Simulation summary

## amorphous Ta55Si45 oxide
r2SCAN+rVV10 results
remark: a learned potential made the glass
optical relative permittivity ε_opt: 3.20
ε_static: 10.0